{"compound": "4H-SiC", "system": "complex formed by a Si-on-C antisite and a Ti atom occupying a Si lattice site (Si_C–Ti_Si), 4H polytype, charge +3, spin 1/2, on the quasi-cubic site of C and the quasi-cubic site of Si, about Cs symmetry, nucleus: Si with 3 C at 1.87 to 1.91 Å, 2.65 Å from the atom with the most spin, mean of 2 alike", "method": "hybrid DFT (HSE06)", "remark": "the ground state is unsure; the isotropic part lacks core polarization", "smallest-magnitude principal value of the ²⁹Si hyperfine tensor [MHz]": -24.2, "intermediate-magnitude principal value of the ²⁹Si hyperfine tensor [MHz]": -26.2, "²⁹Si HF tensor principal value A_ii (largest in magnitude) [MHz]": -65.6}